First-principles data

At the r2SCAN+rVV10 level, La6As3P2Te [C2/m] shows an occupied Te 5p band centre relative to EF of -3.58 eV. According to r2SCAN meta-GGA, PrSiAs3 [Pna21] has an occupied As 4p band centre relative to EF of -2.81 eV.